With r²SCAN with HSE06 band edges, we obtain for F on O's site in Er2Ge2O7 in P41212 (site 8b at 0.03 0.08 0.87) (remark: 4f levels left out) a transition level ε(+1/−1) measured from the VBM of 4.10 eV and a transition level ε(+1/−1) measured down from the CBM of 1.67 eV. Calculations on an yttrium-on-zirconium substitution next to a strontium-on-zirconium substitution in monoclinic ZrO<sub>2</sub> in P2<sub>1</sub>/c, no. 14 with r²SCAN (remark: the host may rearrange around Sr_Zr–Y_Zr(-1)) yield a transition level ε(−1/−3) measured from the VBM of 0.90 eV. With r²SCAN with HSE06 band edges, we obtain for a selenium-on-fluorine antisite in 4M-YSeF (Wyckoff 2e, x = 0.55, y = 0.25, z = 0.04) a transition level ε(+1/−1) measured from the VBM of 1.26 eV and a transition level ε(+1/−1) measured down from the CBM of 1.79 eV. Calculations on Ag on Au's site in AgAuCl4 in C2/c with r²SCAN+rVV10 with HSE06 band edges (remark: further charges may be stable) yield a transition level ε(0/−1) measured from the VBM of 1.27 eV and a transition level ε(0/−1) measured down from the CBM of 0.51 eV.